Calculated properties

clean p(2×2)-reconstructed Si(100) surface with asymmetric dimers, band of the rock of CH3 bonded to C (mixed with the C-C stretch of CH3 bonded to C; rock of CH3 bonded to N; the 4th highest in wavenumber of 4 such; 2 modes per cell) at the reacting site after the step Hf(NEtMe)4 → Hf(NEtMe)3* + NEtMe*, 1.2 nm² per periodic cell / r2SCAN+rVV10 (remark: not checked against measurements; this method's intensities are noisy on Si and Ge, and weak ones by twofold or more; the product may have lower forms) / per-cell infrared absorption intensity for light polarized normal to the surface: 19 km/mol